At the HSE06+rVV10 on r2SCAN+rVV10 geometries level, one Sc atom on free-standing graphene with a divacancy whose 4 rim atoms each carry one H (remark: not checked against measurements; leaving the opening costs more) shows a permeation barrier across the sheet, referenced to the landing site of 0.82 eV and an Eb for penetration through the sheet, from the most stable site of 1.07 eV.

According to transition-state theory on r2SCAN+rVV10, dicarbonyl(cyclopentadienyl)(ethyl)ruthenium adsorbed on a full inhibitor layer of (dimethylamino)trimethylsilane (bound by SiMe3(NMe2) + H* → SiC3H9* + C2H7N; 0.7 per nm²) on methylated amorphous SiO2 (a model of SiOCH), with 2.8 Si-CH3 and 1.4 OH per nm² (1.45 nm² cell, gas at 10 Pa) (remark: not checked against measurements; one patch of a glass that a learned potential made; the slab may have a lower form; with estimated vibrations) has a log10(θ) at adsorption-desorption equilibrium for the intact molecule, 250 °C, reactions ignored of -8.9.

According to HSE06 on r2SCAN geometries, an O atom (bonded to 3 Ga; 2.69 Å from the defect) at an O vacancy holding one H (charge -1; as H on metal; the missing O was bonded to 1 In and 2 Ga; nearest metals Ga at 1.9 Å, Ga at 2.0 Å, In at 2.2 Å, In at 3.1 Å and Ga at 3.2 Å) in amorphous In-Ga-O with In:Ga = 1:1 (remark: such values missed their lab check; a learned potential made the glass; it may ionize in a larger cell; metals trap two of the electrons, and in HSE06 such forms are almost never as stable as charge +1) has a ¹⁷O C_Q of 6.07 MHz.

According to transition-state theory on rev-vdW-DF2//r2SCAN+rVV10, RuO4 adsorbed on a full inhibitor layer of hexanethiol (bound by HexSH → C6H13S* + ½ H2; 6.1 per nm²) on bare Cu(111) (1.48 nm² cell, gas at 10 Pa) (remark: not checked against measurements; the adsorbed precursor has a lower state, perhaps behind a barrier; with estimated vibrations) has a log10(θ) at adsorption-desorption equilibrium for the intact molecule, 250 °C, reactions ignored of -5.8.

According to r2SCAN+rVV10, the etch step *GeF2 + HCl(g) → *GeF2-Cl + H (on 1 O) (HCl splitting its H-Cl bond) on fluorinated rutile GeO2(110), with 5.6 terminal F and 5.6 bridging F per nm² (at a site with one Ge that starts bonded to O at 1.84, O at 1.84, O at 1.86, O at 1.86, F at 1.92 and F at 1.92 Å, 1.07 nm² cell) (remark: sensitive to the slab's thickness) has a ZPE correction to the activation energy from the adsorbed state of 0.03 eV, a ΔZPE (separated reactants → TS) of 0.06 eV and a zero-point vibrational energy (ZPVE) correction to the pre-reaction adsorption energy of 0.03 eV.

According to ωB97M-V//ωB97X-D3(BJ), the homogeneous gas reaction MoO2Br2 + CH3 → MoO2Br + CH3Br (abstraction route) has an Eckart transmission coefficient for the highest-energy transition state at 100 °C of 1.2, an Eckart transmission coefficient for the highest-energy transition state at 200 °C of 1.1, an Eckart transmission coefficient for the highest-energy transition state at 300 °C of 1.1 and an Eckart transmission coefficient for the highest-energy transition state at 400 °C of 1.1.

According to DFT-r2SCAN, Sn at the Σ11 (113)[1-10] symmetric tilt grain boundary of fcc Rh (Rh-site substitution at the loosest site, GB area per solute 0.84 nm²) (remark: this method missed its lab check) has a segregation energy ΔE_seg from a bulk Rh substitutional site (negative if bound) of -0.29 eV.

According to a collision-limit estimate on CCSD(T)//PBE0-D3(BJ), the gas-phase reaction Ni(CO)3(N2) → Ni(CO)3 + N2 (remark: not checked against measurements) has a log10 of the upper-bound first-order rate constant (s⁻¹) in the high-pressure limit at 200 °C of 12.5.

According to optB88-vdW//rev-vdW-DF2, the reaction H2O* → OH* + H* on Ni/Si-terminated NiSi(111) (remark: the same calculation in rev-vdW-DF2 missed its lab check) has an activation barrier relative to the adsorbed reactant of 0.28 eV and a saddle-point energy with respect to the gaseous reactant of -0.28 eV.

According to DD-PBE0 on HSE06 geometries, Mg_{Hf}-v_{O} in monoclinic HfO2 (charge +1, spin 1/2, on the O site with 3 Hf at a mean 2.08 Å, about C1 symmetry, nucleus: Hf with 7 O at 2.02 to 2.24 Å, 2.18 Å from the atom with the most spin) (remark: this charge is never the stable one) has a net spin within the atom's Voronoi cell of -0.010 electrons.

According to DFT-PBEsol, antipolar o-Hf0.5Zr0.5O2 (Pbca) with 9.38% Ni cation substitution compensated by 4.69% vacancies on the O sublattice (no applied stress, one SQS realization with cell contents Zr15Hf14Ni3O61) (remark: not checked against measurements; a structure wasn't relaxed in its final electronic state; an electronic state is unsure) has a calculated VBM–CBM gap (counting any defect levels) of 0.35 eV.

At the r2SCAN ΔSCF on r2SCAN+rVV10 geometries level, a surface Ru atom (bonded to 9 Ru, and to Al and C of the adsorbate; 0.1 Å above the adsorbate-free surface's top heavy atom; one of 3 alike) beside intact adsorbed AlMe3 on bare Ru(0001) (coverage 0.99 per nm²) (remark: its lab check passed, but had no case like this; at best metastable, as a reacted form is lower) shows a Ru 3d5/2 binding energy (referenced to the Fermi level, calibrated to one measured line) of 279.70 eV, a XPS chemical shift of Ru 3d5/2 from the substrate component of -0.30 eV, a ΔBE_initial(Ru 3d5/2) vs. substrate peak of -0.28 eV and a final-state (screening) contribution to the Ru 3d5/2 binding energy shift from the substrate line of -0.02 eV.